We ran r²SCAN+SOC on Li₆TaBiO₈ [Fmm2] (-3% [010] uniaxial strain, lateral dimensions fixed) and found that its mean electron effective mass is 1.14 m_e.